We ran PBEsol on ordered Si₀.₅Ge₀.₅ (C2/c) and found that its energy relative to the Pmma order is -3.110 meV/atom.